Simulation summary

r²SCAN predicts that manganese aluminum carbide (Mn₄AlC) [#97] has a formation energy of 0.58 eV/atom.
PET-MAD-S 1.6 (machine-learned potential) gives Bi1 Sb1 Tl2 [#122] a formation energy of 0.12 eV/atom.
WC gives lithium carbide (LiC) [#71] a formation energy of 0.11 eV/atom. Measurements on it find a formation enthalpy of -59.4 kJ/mol for Li2C2 (298 K).
PBEsol gives Al4 As3 Ga2 N3 [#25] a formation energy of -0.53 eV/atom.
rMS-RPBEl gives intermetallic Hf₃In₂Al [#123] a formation energy of -0.28 eV/atom.
RPA@PBEsol gives hexagonal MnCoGe (remark: doubtful: it includes the strain energy of another functional's geometry) a formation energy of -0.17 eV/atom.
r²SCAN gives LaAu5F8 [I-4m2] a formation energy of -1.65 eV/atom.
r2SCAN+D3(BJ) predicts that La3LuCu4O4 [I4mm] has a formation energy of -1.88 eV/atom.